Formula; Case; Theory; Remark; Result
amorphous HfO2 bearing 6.7 fluorine atoms per square nanometer; "MoCl5 adsorbed on a full inhibitor layer of (dimethylamino)trimethylsilane (bound by SiMe3(NMe2) + F* → C2H6N* + SiC3H9F; 2.5 per nm²), 1.19 nm² surface unit cell"; r²SCAN+rVV10; "not checked against measurements; one patch of a glass that a learned potential made; the slab has a lower form"; non-dissociative adsorption energy (negative if bound) -0.96 eV
TiN (100), bare; "reaction MoCl5 → MoCl4* + Cl* at a full inhibitor layer of octylphosphonic acid (bound by OctPO3H2 → PC8H18O3* + ½ H2; 5.0 per nm²), less one molecule per cell,, 1.78 nm² surface unit cell"; r²SCAN+rVV10; an unconfirmed saddle; "Bader partial charge on the reacting Ti atom in the transition-state structure 1.90 e; Bader partial charge on the reacting Mo atom in the transition-state structure 1.74 e; Bader partial charge on the reacting Cl atom in the transition-state structure -0.71 e"